Simulation summary

BEEF-vdW predicts that a silicon substitutional on carbon (6-fold site) in orthorhombic trichromium dicarbide (Cmcm, orthorhombic) (1 in 12) has a N(E) within ~0.4 eV of EF of 0.850 states/eV per atom.
HSE06 predicts that monoclinic CoCrP₂ (P2₁/m, monoclinic) has a N(E) within ~0.4 eV of EF of 0.360 states/eV per atom, a shear modulus (VRH average) of 135.6 GPa, a Young's modulus (Voigt–Reuss–Hill average) of 338.2 GPa and a Hill-averaged Poisson ratio of 0.247.